Computed values

compound, symmetry, functional, DOS(EF) (with SOC) [per eV per atom]
BaCa₂Pt, "Cmcm, no. 63", r²SCAN, 0.53